First-principles data

crystal, space group, case, functional, charge-state +1 formation energy (E_F at the VB maximum) [eV], charge-state -1 formation energy (E_F at the VB maximum) [eV]
Ag2ZnGeSe4, I-4, "interstitial H, in the growth that favours it most", r2SCAN with HSE06 band edges, 0.73, 3.01